Calculated properties

According to SevenNet-0 (machine-learned potential), HoBi (space group Fm-3m) (+4.5% shear strain between [110] and [001]) has an energy relative to the unstrained cell of 1.661 meV/atom and a shear stress of 0.406 GPa.
According to GFN1-xTB (tight binding), trigonal In₂GaP₃ (space group P3m1) (-1% biaxial strain in the (0001) plane) has an energy relative to the unstrained cell of 2.031 meV/atom and a mean in-plane stress, positive in tension of -1.325 GPa.